DFT results

* orthorhombic FeLa3C3 (space group Cmcm, no. 63), (001)-oriented surface, d_slab = 8.2 Å: DFT (PBEsol) mean nearest-neighbor separation 2.103 angstrom, distance between the top and bottom atomic planes of the slab 5.432 angstrom, minimum atomic pair distance r_min 1.761 angstrom
* trigonal OsRuSrO6 (space group P312, no. 149): SevenNet-l3i5 (machine-learned potential) Hill shear modulus 29.86 GPa, isotropic Young's modulus in the Voigt–Reuss–Hill (VRH) scheme 80.23 GPa, stiffness matrix element C11 174.6 GPa, stiffness matrix element C12 105.1 GPa, stiffness matrix element C13 56.06 GPa, stiffness matrix element C33 80.39 GPa
* ScTiSnN (space group P63mc), neutral Ti-on-Sn antisite, 32-atom cell: r2SCAN meta-GGA DOS near EF (about ±0.4 eV) 0.535 states/eV per atom
* cubic Cu3Pt (space group Pm-3m, no. 221), zirconium incorporated on the copper sublattice, substituted fraction x = 1/24: r2SCAN+SOC DOS near EF (about ±0.4 eV) 0.323 states/eV per atom
* hexagonal InCa3N3 (space group P63/m, no. 176), (0001)-oriented surface, d_slab = 12.5 Å: PET-MAD-S 1.6 (machine-learned potential) surface formation energy 0.61 J m-2
* monoclinic SnPb4S5 (space group C2/m, no. 12), neutral sulfur interstitial, relative to the pure elements, supercell of 30 atoms: HSE06 hybrid DFT (remark: doubtful: it includes the strain energy of another functional's geometry) E_form 1.44 eV
* tetragonal Rh2YAs2 (space group P4/nmm, no. 129), (100)-oriented surface, d_slab = 4.2 Å: DFT (PBEsol) DOS near EF (about ±0.2 eV) 0.820 states/eV per atom
* monoclinic ordered Zr0.625Ti0.375N (space group P2/m, no. 10), neutral vacant titanium site (site 3 of 3), relative to the pure elements, supercell of 32 atoms: DFT-LDA (remark: doubtful: it includes the strain energy of another functional's geometry) E_form 4.29 eV
* monoclinic Au6Pd2Cr (space group C2/m, no. 12): PET-OMat-S (machine-learned potential) (remark: not the ground state) lowest q = 0 optical phonon frequency ν_opt (minus sign if imaginary) 68.66 cm^-1
* Sr2ZnGa4Al3 (space group P-4m2), neutral Ga vacancy (site 1 of 3), 30-atom cell, from the pure elements: HSE06 hybrid DFT (remark: doubtful: it includes the strain energy of another functional's geometry) E_form 1.22 eV
* ZnSe (space group R3m), (11-20) surface, 4.0 Å film: HSE06 hybrid DFT ionization potential (IP) 6.58 eV [experiment: ZnSe (F-43m): ionisation energy = 6.82 eV (vacuum-cleaved surface)]
* monoclinic HfGe3Si2N8 (space group C2/m, no. 12), phosphorus incorporated on the nitrogen sublattice (next to 1 Ge, 1 Hf and 2 Si), substituted fraction x = 1/16: DFT (PBEsol) (remark: doubtful: this method may have relaxed the cell to another structure than the given one) substitution energy 3.21 eV